Simulation summary

At the AM05 level, monoclinic CsRb2KAu2Bi2 [Pm] (remark: doubtful: it includes the strain energy of another functional's geometry) shows an excess enthalpy over a mechanical mixture of Pm CsK3Au2Bi2 and Pm CsRb3Au2Bi2 of 0.522 meV/atom.